Computed values

According to r2SCAN meta-GGA, the (100) surface of Pu2Pt2In (P4/mbm) (7.6 Å film) (remark: not the ground state; doubtful: it includes the strain energy of another functional's geometry) has a surface energy of 1.3 J/m2.

At the DFT (PBEsol) level, a (001) slab of La₂GaTe (Cmcm) (t_film = 4.4 Å) shows a surface energy of 0.9 J/m2.

According to MACE-MPA-0 (machine-learned potential), the (0001) surface of Mn2Ga2Sn (P-3m1) (5.0 Å film) has a surface energy of 1.0 J/m2.

According to PET-OMAD-S (machine-learned potential), the (101) surface of Ti4Ru5Si (P4/mmm) (11.9 Å film) has a surface energy of 3.0 J/m2.

According to r2SCAN meta-GGA, the (101) surface of Zr3Fe2Au (P4/mmm) (8.9 Å film) (remark: doubtful: it includes the strain energy of another functional's geometry) has a surface energy of 2.1 J/m2.

According to MACE-MPA-0 (machine-learned potential), a (10-10) slab of Mn₂Ge (P-62m) (t_film = 22.3 Å) has a surface energy of 1.6 J/m2.

According to DFT (PBEsol), the (010) surface of SrAuSbTe3 (P21/m) (4.4 Å film) has a surface energy of 0.4 J/m2.

At the PET-OMat-S (machine-learned potential) level, the (10-10) surface of Zr2Pd4ZnAl (P-3m1) (3.7 Å film) shows a surface energy of 1.9 J/m2.